First-principles data

1. SiH3N(CH3)2 adsorbed on the Si-terminated Mo3Si(110) surface precovered with 8.9 Si atoms/nm², A = 1.35 nm²: r2SCAN+rVV10//rev-vdW-DF2 (remark: the same calculation in rev-vdW-DF2 missed its lab check on clean surfaces) energy of adsorption (negative = exothermic) -1.15 eV
2. Al(CH3)3 adsorbed on F-precovered (14.9 nm⁻²) Al-terminated RuAl(100), A = 1.07 nm²: r2SCAN+rVV10//rev-vdW-DF2 (remark: the same calculation in rev-vdW-DF2 missed its lab check on clean surfaces; the surface itself rearranges) energy of adsorption (negative = exothermic) -0.85 eV
3. Mo(PF3)6 adsorbed on the Mo(110) surface precovered with 3.4 × 10^14 I atoms/cm², A = 1.75 nm²: optB88-vdW//rev-vdW-DF2 (remark: the same calculation in rev-vdW-DF2 missed its lab check on clean surfaces; a ligand is bound by another atom than usual) energy of adsorption (negative = exothermic) -1.07 eV
4. CH3/C54-TiSi2(111) (Si termination, CH3CH(CH3)O precoverage 4.4 nm⁻²), A = 1.36 nm²: RPBE//rev-vdW-DF2 (remark: the same calculation in rev-vdW-DF2 missed its lab check on clean surfaces; the surface itself rearranges; the layer rearranges into a higher form than its reference, and a lower one may exist; an adsorbed state may be short-lived; the layer has a lower arrangement that the search missed; the search may have missed a lower arrangement of the layer) energy of adsorption (negative = exothermic) -0.67 eV, change in adsorbate binding energy from the clean surface (positive = weakened, negative = strengthened) 1.05 eV
5. CH2CCH2* on CH3C-precovered Ir(111), 6.2 CH3C nm⁻², A = 1.61 nm²: RPBE//rev-vdW-DF2 (remark: the same calculation in rev-vdW-DF2 missed its lab check on clean surfaces) energy of adsorption (negative = exothermic) -0.17 eV
6. atomic N adsorbed on InP(100)-(2×2), ending in P dimers with one H each, adsorbate density 0.72 nm^-2: RPBE-D3//r2SCAN+rVV10 (remark: not checked against measurements; at best metastable, as a reacted form is lower in r2SCAN+rVV10) adsorption energy, defined as E(adsorbate/surface) − E(surface) − E(free adsorbate) -3.97 eV, binding energy relative to ½ N2 (negative = more stable than ½ N2) 1.09 eV
7. CH3 on Al/Ni-terminated NiAl(110) in the presence of preadsorbed nickel (22.4 × 10¹⁴ atoms/cm²), A = 0.94 nm²: rev-vdW-DF2 (remark: this method missed its lab check on clean surfaces; the surface itself rearranges; the program warned about an electronic state; the layer rearranges into a lower form than its reference) energy of adsorption (negative = exothermic) -2.30 eV, change in adsorbate binding energy from the clean surface (positive = weakened, negative = strengthened) -0.62 eV
8. H2O adsorbed on Ru(0001) precovered with 1.3 dmpd per nm², 1.59 nm² cell, dmpd: 2,4-dimethylpentadienyl: RPBE//rev-vdW-DF2 (remark: the same calculation in rev-vdW-DF2 missed its lab check on clean surfaces) energy of adsorption (negative = exothermic) -0.08 eV
9. SiH3Cl adsorbate on a tetragonal WSi2(112) slab with Si termination and a pre-existing O adlayer of 12.9 atoms nm⁻², A = 1.24 nm²: r2SCAN+rVV10//rev-vdW-DF2 (remark: the same calculation in rev-vdW-DF2 missed its lab check on clean surfaces; the surface itself rearranges; it may split as it lands; may include a further rebuilding of the surface) energy of adsorption (negative = exothermic) -0.49 eV
10. SiH3N(CH3)2 adsorbed on Si-terminated tetragonal MoSi2(112) precovered with 8.1 Cl per nm², 1.24 nm² cell: rev-vdW-DF2 (remark: this method missed its lab check on clean surfaces; the surface itself rearranges; the layer has a lower arrangement that the search missed; may include a further rebuilding of the surface) energy of adsorption (negative = exothermic) -0.52 eV
11. HNMe2 adsorbed on amorphous Si3N4 with 4.3 F and 4.3 NH per nm², non-dissociative adsorption, θ = 0.86 nm⁻²: r2SCAN+rVV10 (remark: not checked against measurements; one small patch, and a learned potential made the glass; the surface is metastable, as it has a lower form) adsorption energy, defined as E(adsorbate/surface) − E(surface) − E(free adsorbate) -1.08 eV
12. Pt(MeCp)Me3 adsorbed on bare Pd(111), coverage 0.95 per nm², intact: r2SCAN+rVV10 (remark: this method missed its lab check) adsorption energy, defined as E(adsorbate/surface) − E(surface) − E(free adsorbate) -1.60 eV
13. CH4 adsorbed on Ge(111), with one Cl on each top Ge atom, coverage 0.80 per nm², intact: r2SCAN+rVV10 (remark: not checked against measurements) adsorption energy, defined as E(adsorbate/surface) − E(surface) − E(free adsorbate) -0.10 eV
14. CH3 adsorbed on bare monoclinic HfO2(-111), coverage 0.76 per nm², intact: r2SCAN+rVV10 (remark: not checked against measurements) adsorption energy, defined as E(adsorbate/surface) − E(surface) − E(free adsorbate) -0.52 eV
15. SiMe3(NMe2) adsorbed on bare InAs(110), non-dissociative adsorption, θ = 0.64 nm⁻²: HSE06-D3//r2SCAN+rVV10 (remark: the same calculation in r2SCAN+rVV10 missed its lab check) adsorption energy, defined as E(adsorbate/surface) − E(surface) − E(free adsorbate) -1.23 eV
16. atomic Cl on NbSi2(10-12), Si termination, precovered by 13.7 Si per nm², A = 1.53 nm²: r2SCAN+rVV10//rev-vdW-DF2 (remark: the same calculation in rev-vdW-DF2 missed its lab check on clean surfaces; the surface itself rearranges; the layer has a lower arrangement that the search missed) energy of adsorption (negative = exothermic) -3.82 eV, change in adsorbate binding energy from the clean surface (positive = weakened, negative = strengthened) -0.01 eV
17. SiCl2F2 adsorbed on Ru/Si-terminated CsCl-type RuSi(110) precovered with 12.3 F per nm², A = 0.97 nm²: RPBE//rev-vdW-DF2 (remark: the same calculation in rev-vdW-DF2 missed its lab check on clean surfaces; the surface itself rearranges; the layer rearranges into a lower form than its reference; the layer has a lower arrangement that the search missed; may include a further rebuilding of the surface) energy of adsorption (negative = exothermic) 0.14 eV, change in adsorbate binding energy from the clean surface (positive = weakened, negative = strengthened) -0.11 eV
18. PH3 adsorbed on fluorinated hexagonal La2O3(0001), with 15.0 F per nm², coverage 0.83 per nm², intact: RPBE-D3//r2SCAN+rVV10 (remark: not checked against measurements; one of several forms of this termination; the surface is metastable, as it has a lower form) adsorption energy, defined as E(adsorbate/surface) − E(surface) − E(free adsorbate) -0.37 eV
19. N2 at the mono-Cl-terminated Si(111) surface, one Cl per topmost Si, non-dissociative adsorption, θ = 0.87 nm⁻²: r2SCAN+rVV10 (remark: not checked against measurements) adsorption energy, defined as E(adsorbate/surface) − E(surface) − E(free adsorbate) -0.08 eV
20. SiH3CH3 adsorbed on Ni-terminated δ-Ni2Si(100) (axes b < a < c) precovered with 22.9 Ni per nm², A = 1.05 nm²: rev-vdW-DF2 (remark: this method missed its lab check on clean surfaces; an adsorbed state may be short-lived; it may split as it lands) energy of adsorption (negative = exothermic) -1.78 eV, change in adsorbate binding energy from the clean surface (positive = weakened, negative = strengthened) 0.01 eV
21. Rh(EtCp)(CO)2 adsorbed on Rh(111) precovered with 5.7 NH per nm², 1.57 nm² cell: optB88-vdW//rev-vdW-DF2 (remark: the same calculation in rev-vdW-DF2 missed its lab check on clean surfaces) energy of adsorption (negative = exothermic) -2.54 eV
22. SiH(NMe2)3 adsorbed on fluorinated rutile SnO2(110), with 4.7 terminal F and 4.7 bridging F per nm², coverage 0.78 per nm², intact: RPBE-D3//r2SCAN+rVV10 (remark: not checked against measurements; the gap nearly closes, so it's sensitive to the cell and method; depends on the slab's thickness; at best metastable, as a reacted form is lower in r2SCAN+rVV10) adsorption energy, defined as E(adsorbate/surface) − E(surface) − E(free adsorbate) -1.65 eV
23. AlH3(N(CH3)3) adsorbed on Al-terminated Al3Ti(110) precovered with 17.9 Ti per nm², A = 1.4 nm²: RPBE//rev-vdW-DF2 (remark: the same calculation in rev-vdW-DF2 missed its lab check on clean surfaces; the program warned about an electronic state; an adsorbed state may be short-lived; it may split as it lands) energy of adsorption (negative = exothermic) -3.24 eV, change in adsorbate binding energy from the clean surface (positive = weakened, negative = strengthened) -2.62 eV
24. methanol adsorbed on clean GaSb(110), non-dissociative adsorption, θ = 0.63 nm⁻²: r2SCAN+rVV10 (remark: this method missed its lab check) adsorption energy, defined as E(adsorbate/surface) − E(surface) − E(free adsorbate) -0.91 eV